Simulation summary

When polar o-HfO2 with 3.12% of the cations replaced by Ba and 1.56% of the O sites left vacant as compensation (coherent with the (001) plane of the polar phase at +2% biaxial strain, in its own most stable orientation, one SQS supercell (Hf31BaO63)) is calculated with HSE06 on r²SCAN+rVV10 geometries (remark: not checked against measurements), the energy difference from the polar Pca2_1 film, E − E_film(Pca2_1) is -11.7 meV per formula unit.
When gaseous Cr(PF3)⁻ (sextet, anion of: (trifluorophosphine)chromium) is calculated with ωB97X-D3(BJ), the Cr-P internuclear distance is 2.753 Å.